Simulation summary

When the (010) surface of AuAlS2 (P2/c) (14.1 Å film) is calculated with DFT-PBEsol, the γ<sub>surf</sub> is 0.52 J m-2.

We ran PET-OMat-S+D3(BJ) (machine-learned potential) on Al<sub>2</sub>BAs<sub>3</sub>(010) surface (No. 44) (22.8 Å thick film) and found that its γ<sub>surf</sub> is 1.17 J m-2.

We ran DFT-HSE06 on Pt<sub>2</sub>MgSi<sub>2</sub>(010) surface (No. 12) (13.7 Å thick film) (remark: doubtful: it includes the strain energy of another functional's geometry) and found that its γ<sub>surf</sub> is 2.07 J m-2.

We ran MEAM (force field) on Cu<sub>5</sub>Co<sub>2</sub>(11-20) surface (No. 166) (3.7 Å thick film) and found that its γ<sub>surf</sub> is 1.60 J m-2.

When Cu<sub>3</sub>Au(100) surface (No. 139) (7.4 Å thick film) is calculated with DFT-r2SCAN, the γ<sub>surf</sub> is 1.53 J m-2.

We ran HSE12s on Ga<sub>2</sub>AgPtSr(100) surface (No. 129) (8.8 Å thick film) (remark: doubtful: it includes the strain energy of another functional's geometry) and found that its γ<sub>surf</sub> is 0.90 J m-2.

We ran DFT-HSE06 on TlLi<sub>2</sub>Cl<sub>3</sub>(010) surface (No. 71) (7.7 Å thick film) and found that its γ<sub>surf</sub> is 0.12 J m-2.

When Pd<sub>3</sub>Pt(100) surface (No. 139) (7.8 Å thick film) is calculated with mBEEF (remark: doubtful: it includes the strain energy of another functional's geometry), the γ<sub>surf</sub> is 1.57 J m-2.

We ran DFT-r2SCAN on the (10-10) surface of Zr3NiCu2Al3 (P-62m) (22.5 Å film) and found that its γ<sub>surf</sub> is 2.14 J m-2.

We ran DFT-r2SCAN on NaBGeO<sub>4</sub>(100) surface (No. 82) (9.6 Å thick film) and found that its γ<sub>surf</sub> is 1.48 J m-2.

We ran r2SCAN+rVV10 on the (100) surface of Mo2CoB2 (Immm) (7.9 Å film) (remark: doubtful: the cells may differ in a second way, such as a distortion that only some of them made, so their differences needn't come from the stated change) and found that its γ<sub>surf</sub> is 4.30 J m-2.

We ran SG4 on TiBa<sub>2</sub>S<sub>3</sub>Se(010) surface (No. 71) (12.2 Å thick film) (remark: doubtful: it includes the strain energy of another functional's geometry) and found that its γ<sub>surf</sub> is 0.43 J m-2.